DFT results

compound & system & method & remark & Ir 4f7/2 XPS peak position on a Fermi-referenced binding-energy scale calibrated with one measured line [eV] & EB(Ir 4f7/2) − EB(substrate Ir 4f7/2) [eV] \\
\hline
Ir(111) with a quarter monolayer of O adsorbed at fcc hollows in a (2×2) pattern & surface Ir atom (bonded to 9 Ir, and to O of the adsorbate; 1.2 Å below the adsorbate-free surface's top heavy atom) beside intact adsorbed acetic acid, coverage 0.98 per nm² & RPBE ΔSCF on r²SCAN+rVV10 geometries & at best metastable, as a reacted form is lower & 60.52 & -0.29 \\